We ran r²SCAN+rVV10 on a Cl atom (bonded to Hf of the surface) of intact adsorbed SiH3Cl on hydroxylated monoclinic HfO2(-111) surface (2.3 terminal OH/nm², 2.3 bridging OH/nm²) (surface coverage 0.76 nm⁻²) (remark: partly dissociated, with a bond stretched by over 18%; at best metastable, as a reacted form is lower) and found that its Cl(adsorbate)-Hf(surface) bond distance is 2.55 Å and its height along the surface normal, measured from the adsorbate-free slab's topmost heavy atom is 0.9 Å.

We ran optB88-vdW//rev-vdW-DF2 on the surface reaction SiI2N(CH3)2* → N(CH3)2* + SiI2* on tetragonal MoSi2(110) (Mo/Si termination) (remark: the same calculation in rev-vdW-DF2 missed its lab check; an adsorbate has partly split; the barrier may be far too high, as the path may not begin at the reactant's lowest pose) and found that its forward activation barrier from the adsorbed reactant is 1.22 eV.

We ran binary-encounter-Bethe (BEB) theory on G0W0 levels//ωB97X-D3(BJ) on gaseous TaCl4(OMe) (name: tetrachloro(methoxo)tantalum) (remark: not checked against measurements) and found that its total electron-impact ionization cross section at 100 eV is 21.8 Å², its total electron-impact ionization cross section at 200 eV is 17.1 Å², its total electron-impact ionization cross section at 500 eV is 9.96 Å² and its total electron-impact ionization cross section at 1000 eV is 6.01 Å².

When a Ga atom (bonded to 4 O; 3.57 Å from the defect) at interstitial H (charge -1; as a hydroxyl; nearest metals Ga at 2.4 Å, Ga at 2.5 Å, In at 2.6 Å, Ga at 3.0 Å and Ga at 3.1 Å) in indium gallium oxide (amorphous, 1 In per 5 Ga) is calculated with r²SCAN (remark: not checked against measurements; a learned potential made the glass; metals trap two of the electrons, and in HSE06 such forms are almost never as stable as charge +1; without the cell's charged background, about 0.2 eV higher per unit of positive charge; with the core hole its sign may differ), the initial-state contribution to the Ga 1s binding energy shift from the average over Ga atoms in the defect-free film is 0.18 eV and the ΔEB(Ga 1s, initial state) with respect to the same site in the defect-free cell is -0.21 eV.